Cu(hfac)2 adsorbed on Al/Cu-terminated η2-CuAl(001) (axes b < c < a), hfac: hexafluoroacetylacetonate; rev-vdW-DF2; zero-point energy change on adsorption -0.06 eV; net Bader charge on the adsorbate -3.10 e; work function change on adsorption (one adsorbate per 1.48 nm²) 0.83 eV; highest harmonic wavenumber of the adsorbate 3140 cm-1
SiCl3I adsorbed on Co/Si-terminated CoSi2(110); rev-vdW-DF2; zero-point energy change on adsorption 0.01 eV; net Bader charge on the adsorbate 0.04 e; work function change on adsorption (one adsorbate per 1.21 nm²) -0.45 eV; highest harmonic wavenumber of the adsorbate 581 cm-1
CH$_{3}$* on Al-terminated Ni$_{2}$Al$_{3}$(10$\bar{1}$1); rev-vdW-DF2; zero-point energy change on adsorption 0.13 eV; net Bader charge on the adsorbate -0.74 e; work function change on adsorption (one adsorbate per 1.21 nm²) 0.11 eV; highest harmonic wavenumber of the adsorbate 2997 cm-1